Calculated properties

| compound | space group | case | functional | remark | result |
|---|---|---|---|---|---|
| h-BN | P63/mmc | B on N's site next to C on N's site, at the measured lattice, charge -1, atom: N with 3 B at 1.40 to 1.45 Å, 2.6 Å from the defect | HSE06 ΔSCF on r2SCAN geometries | such values missed their lab check | N 1s binding energy shift with respect to the pristine bulk -1.65 eV |
| aqueous [Sb(H₂PO₄)₂(OH)(H₂O)] complex | - | seesaw, singlet, ligand bound by 2 phosphoryl O, protonated at phosphoryl O ×4; ligand, in any protonation state: phosphate | B3LYP-D4/C-PCM with no outer waters | - | shortest Sb–O bond length to the ligand's phosphoryl O atoms 2.067 angstrom; d_max(Sb–O_phosphoryl) 2.101 angstrom; bond distance between antimony and the hydroxyl oxygen 2.022 angstrom; r(Sb–O_water) 2.502 angstrom |
| HfSiO₄ | I4₁/amd, no. 141 | Si-Ti pair (SiHf–TiHf), charge -1, spin 1/2, about Cs symmetry, nucleus: Ti with 7 O at 1.97 to 2.21 Å, part of the defect and with the most spin | PBEsol on HSE06 geometries | - | site spin magnetisation (Voronoi-cell integration) 0.894 electrons |
| AlOs | Pm3̄m, no. 221 | unsupported 0.75-nm-thick nanosheet with (100) faces, made, 5 atomic planes, both outermost planes Al, [011] transport at 300 K | r2SCAN | not checked against measurements | Sharvin conductance per unit width 5.37 G₀/nm; Sharvin conductance per unit cross section G_Sh/A 0.555 ×10¹⁵ S/m²; (G_bal/A)/(G_bal/A)_bulk 0.409; fraction of bulk conductivity at the same constant scattering time 0.405 |
| extra iridium atom in amorphous SiO₂ with an OH content of one group per six Si atoms | - | in charge state +2, E_F = (E_VBM + E_CBM)/2, averaged over the most favourable site per cell | DD-PBE0 on r2SCAN geometries | not checked against measurements; the glass is a bond-switching model | dissolution energy with respect to a free Ir atom -1.09 eV |
| anion-doped polar o-Hf₀.₅Zr₀.₅O₂ with 3.12% of the anion sites occupied by N and 1.56% of the O sites vacant as charge compensation | - | (111) film with ε_xx = ε_yy = +2% in the film plane, one Hf₁₆Zr₁₆O₆₁N₂ SQS supercell, homogeneous reversal, former spacer layers carrying the polarization afterwards and former polar layers acting as spacers | LDA | not checked against measurements | polarization switching barrier 45.1 meV per formula unit; relative energy of the reversed state (initial state = 0, dopants not redistributed) 30.9 meV per formula unit; half the switched polarization along c 48.4 μC/cm2 |
| H in place of one Ta atom 1.2 Å below the Si-terminated TaSi2(10-12) surface | - | H sits at the side of the vacancy, whose formation is included | r2SCAN+rVV10 on rescaled rev-vdW-DF2 geometries | the same calculation in rev-vdW-DF2 missed its lab check on pure metals; metastable, as the impurity lies lower away from the site | defect formation energy of substitutional H at Ta site, referenced to gaseous ½ H₂ and elemental solid Ta 2.81 eV; energy of the impurity at this site relative to the same kind of site 4.2 Å deep (negative means more stable here) -1.47 eV |
| diamond cubic Si | Fd-3m | Ga on Si's site next to interstitial Mn, charge +1, spin 5/2, about C3v symmetry, nucleus: Si with 4 Si at 2.34 to 2.36 Å, 4.86 Å from the atom with the most spin, mean of 3 alike | HSE06 | - | site spin magnetisation (Voronoi-cell integration) 0.022 electrons; s-orbital spin population in the atom's PAW sphere 0.002 electrons; p contribution to the site's PAW-sphere spin magnetisation 0.009 electrons; d-orbital spin population in the atom's PAW sphere 0.001 electrons |
| heavily Pb-doped Si₃Ge (P-4m2) with 2.08% substitution on the Si sublattice (7.5×10²⁰ cm⁻³) | - | ordered alloy host, neutral periodic dopants, site surrounded by 2 Si and 2 Ge, undoped r2SCAN lattice kept, Wyckoff site symmetry mm2, no SOC | TASK on r2SCAN geometries | not checked against measurements; another form is close in energy, and other methods may prefer it | ratio of free-carrier concentration in the host bands to dopant concentration 0.00 |
| AuAl2 | Fm-3m | free-standing 0.48 nm diameter [100] nanowire, 6 atoms per repeat, as Al4Au2 | RPBE on rescaled r2SCAN geometries | not checked against measurements | per-atom excess energy E_exc vs. bulk (0 K) 1.062 eV per atom; excess energy normalized by the nominal surface area at 0 K 1.10 J/m^2 |
| β-Si3N4 | P63/m | Re on Si's site, charge 0, spin 1/2, about Cs symmetry, nucleus: Si with 4 N at 1.72 to 1.73 Å, 5.28 Å from the atom with the most spin, mean of 2 alike | r2SCAN on HSE06 geometries | - | site spin magnetisation (Voronoi-cell integration) 0.001 electrons |
| amorphous InGaZnO₄ cooled from the melt at 3 K/ps | - | Ga atom (bonded to 4 O; 3.81 Å from the defect) at an O vacancy holding one H (charge -1; as H on metal; the missing O was bonded to 1 In, 1 Ga and 1 Zn; nearest metals Ga at 1.6 Å, In at 1.9 Å, Zn at 1.9 Å, Ga at 3.2 Å and In at 3.5 Å) | r2SCAN | not checked against measurements; a learned potential made the glass; metals trap two of the electrons, and in HSE06 such forms are almost never as stable as charge +1; includes a lasting rearrangement of the glass; without the cell's charged background, about 0.2 eV higher per unit of positive charge; with the core hole its sign may differ | Ga 1s binding energy shift in the initial-state approximation, relative to the Ga mean in the pristine film 0.16 eV; initial-state gallium 1s core-electron binding energy minus that of the same atom without the defect -0.13 eV |
| (In, Cl) co-doped anatase TiO₂ (1 In_Ti + 1 Cl_O in 16 f.u.) | - | stress-free Pm cell, most stable ordering found, in the frame of the ideal anatase cell with a ≤ b | r2SCAN+rVV10 | not checked against measurements; includes local shifts around the defects | average a-axis polar displacement of titanium atoms 0.038 angstrom; average Ti polar off-centering along b 0.000 angstrom; mean Ti polar displacement along the c axis 0.001 angstrom |
| amorphous InZnO_x (In/Zn = 2/1) | - | O atom (of a hydroxyl; neighbours In at 2.17 Å (which has 5 O), In at 2.19 Å (6 O); H at 0.991 Å; 0.99 Å from the defect) at interstitial H (charge +1; as a hydroxyl; nearest metals In at 2.4 Å, In at 2.7 Å, In at 2.8 Å, In at 2.9 Å and In at 3.3 Å), broadening of 1 eV, energy axis shifted so the ZnO peak matches experiment | r2SCAN with a full core hole | such values missed their lab check; a learned potential made the glass | O K-edge absorption threshold (taken at a cross-section of 0.25 Mb) 533.05 eV; centre of gravity of the oxygen K-edge X-ray absorption spectrum over 528–548 eV 539.24 eV; O K-edge XANES peak energy (peak 1 of 2) 536.7 eV; absorption peak position E_peak at the O K edge (peak 2 of 2) 538.5 eV |
| tetragonal TiSrO₃ | - | Ti-site Ru (RuTi), charge +2, spin 1, about C1 symmetry, nucleus: Ru with 6 O at 1.86 to 1.97 Å, part of the defect and with the most spin | PBEsol on HSE06 geometries | transition-metal guests' couplings missed their lab check; some of the distortion may be the host's own; the orbital term is left out, and may be large | isotropic HFCC of ¹⁰¹Ru 43.0 MHz; ¹⁰¹Ru anisotropic hyperfine constant b (A∥ = a + 2b) -13.8 MHz |
| Pd_i in amorphous W₅₀Si₂₀N₃₀ | - | starting positions at the largest voids, after relaxation, mean over sites | r2SCAN | a learned potential made the glass | Bader charge of Pd at the saddle point of the lowest-barrier hop -0.71 e; atoms-in-molecules (AIM) volume of Pd at the saddle of the easiest diffusion jump 17.1 Å3; local moment on the Pd atom at the top of the lowest migration barrier 0 Bohr magnetons; first-neighbor distance of Pd at the saddle of the hop with the lowest activation energy 2.24 angstrom |
| binding of C₂O₄²⁻ to [Ir(H₂O)₆]³⁺ in water to give [Ir(C₂O₄)(H₂O)₄]⁺ and 2 H₂O | - | ligand, in any protonation state: oxalate | r2SCAN-D4/SMD//B3LYP-D4 with no outer waters | the same calculation in ωB97M-V/SMD missed its lab check; the method's mean absolute error on like measurements is 10.1 log units | log10 of the stability constant at 25 °C 28.4 |
| H_i defect in amorphous In-Ga-Zn oxide, cation ratio In:Ga:Zn = 2:3:1 | - | independent structural model 1 with 174 atoms | HISS + transition-state theory with r2SCAN prefactors | a learned potential made the glass; the activation energy is too high, to judge by measurements | log10 D (cm²/s) at 100 °C, q = +1 -18.3 |
| clean Ru(0001) | - | band of the symmetric W-F stretch of F bonded to Ru and W (one mode per cell) at the reacting site after the step WF5* → WF4* + F* (earlier: WF6 dissociates at its bond to F), 1.0 nm² per periodic cell | rev-vdW-DF2 | the product may have lower forms | average length of the stretching bonds 1.947 angstrom |
| transition state for the gas-phase protolysis reaction TaHCl₄ + H₂ → TaH₂Cl₃ + HCl | - | singlet pathway | ωB97X-D3(BJ) | - | r(H–Cl) for the bond being formed 1.39 angstrom; Mayer bond order of the developing hydrogen–chlorine bond 0.70 |
| wurtzite GaN co-doped with Mg (16.7% of cation sites) and Ti (16.7% of cation sites) | - | film orientation (0001), +2% biaxial strain, Ga₃₂Mg₈Ti₈N₄₈ simulation cell, one quasi-random structure | PBEsol | the same calculation in r2SCAN+rVV10 missed its lab check | in-plane optical dielectric constant (perpendicular to c) 6.44; out-of-plane optical dielectric constant (parallel to c) 6.70 |
| dehydrated a-SiO₂ surface carrying free OH groups (1.4 per nm²) alongside strained, exposed Si atoms | - | C atom (in C2H6Al; bonded to 3 H and Al; one of 2 alike) of the adsorbed product of the step O-H* + AlMe3 → O-AlMe2* + CH4, surface concentration Γ = 0.69 nm⁻² | r2SCAN ΔSCF on r2SCAN+rVV10 geometries | not checked against measurements; one small patch, and a learned potential made the glass; the surface is metastable, as it has a lower form; the product may have lower forms | C 1s BE shift from the vapor-phase AlMe3 value for C with bonds to 3 H and Al -0.78 eV; C 1s core-level shift in the initial-state approximation, referenced to C bonded to 3 H and Al in gaseous Al(CH3)3 0.02 eV; C 1s CLS final-state contribution (ref. C bonded to 3 H and Al, gaseous TMA) -0.80 eV |
| gaseous MoO2(NH2)(iPr-amd)⁻ | - | doublet, anion of: amido(N,N'-diisopropylacetamidinato)dioxomolybdenum | ωB97X-D3(BJ) | - | largest ∠N–Mo–O 146 degrees; oxygen–molybdenum–oxygen angle 112 degrees |
| near-interface Ga dangling bond (N3 backbonds) + OH, SiO₂ on polar GaN | - | 0.6 Å from the SiO₂/Ga-face GaN(0001) interface (interface 1), on the GaN side | HISS | one site in one model; shallow levels aren't counted; a lower structure may be missing; the passivant also bonds to other atoms; its depth differs with its charge | stable charge state q at E_F = E_V (GaN) 2 e; stable charge state at the CBM of GaN 0.00 e |
| extra O atom at an interstitial site near the amorphous HfO₂/amorphous InGa₃Zn₂O₈ interface | - | 0.1 Å from interface 2 inside amorphous HfO₂, coordinated by 1 Hf + 2 O in the +2 charge state and by 2 Hf + 1 In in the -2 state | HSE06 | one site in one model | net magnetic moment (spin only) in charge state -1 1 Bohr magnetons; d(O–Hf), shortest bond of the O atom, q = -1 2.114 angstrom; IAO partial charge on O (charge state -1) -0.65 e; maximum on-site spin moment from Hirshfeld partitioning, on O, charge state -1 0.50 Bohr magnetons |
| Nb₄N₃ | I4/mmm, no. 139 | Cl bound to the Nb vacancy, energetically preferred Nb site, 5 Nb and 8 N around Cl, vacancy creation energy counted, Cl supplied by Cl₂ gas, removed Nb transferred to its elemental reservoir | r2SCAN+rVV10 on rescaled r2SCAN geometries | not checked against measurements | solution energy without ZPE correction 1.36 eV; ΔE_sol (with r2SCAN ZPE correction) 1.40 eV |
| reaction Al(iPr-amd)* → Al* + iPr-amd* on Al-terminated Ni2Al3(10-11) | - | iPr-amd: N,N'-diisopropylacetamidinate | optB88-vdW//rev-vdW-DF2 | this method puts whole depositions too far uphill | ΔE_r (each adsorbed species calculated separately) -0.61 eV |
| gaseous AlH2Me | - | name: dihydrido(methyl)aluminium | binary-encounter-Bethe (BEB) theory on G0W0 levels//ωB97X-D3(BJ) | not checked against measurements | electron energy E_max at peak ionization cross section 61 eV |
| amorphous InZnO_x (In/Zn = 1/2) | - | Zn atom (bonded to 4 O; to 5 O without the defect; 2.67 Å from the defect) at interstitial H (charge -1; as H on metal; nearest metals Zn at 1.7 Å, In at 2.0 Å, Zn at 2.7 Å, In at 2.8 Å and Zn at 2.9 Å) | HSE06 on r2SCAN geometries | such values missed their lab check; a learned potential made the glass; usually not the lowest form at this charge; includes a lasting rearrangement of the glass; the sign means little, as η is near 1 | ⁶⁷Zn NMR quadrupolar coupling parameter C_Q -19.0 MHz |
| CF3COOH adsorbed on bare monoclinic HfO2(-111) | - | coverage 0.76 per nm², reacted: split into C2O2F3 (on Hf) and H (on O), 1 O-H bond opened | HSE06-D3//r2SCAN+rVV10 | not checked against measurements; other products may be lower | energy of reactive adsorption from the gas phase, negative for exothermic adsorption -2.99 eV |
| BeTe | F4̄3m, no. 216 | mode I cleavage on (111), separated into stepped faces in a 8.01 Å by 8.01 Å, 60° simulation cell | PBEsol on rescaled r2SCAN geometries | not checked against measurements; may depend on the slab's thickness | Griffith work of fracture after relaxation (both fracture surfaces together, lowest-energy structure identified by r2SCAN) 1.343 J/m^2 |
| wurtzite GaN co-doped with Ca (16.7% of cation sites) and Zr (16.7% of cation sites) | - | film orientation (0001), -2% biaxial strain, Ga₃₂Ca₈Zr₈N₄₈ simulation cell, one quasi-random structure | PBEsol | not checked against measurements | open-circuit LA velocity along c, v_L^D 6.82 km s⁻¹ |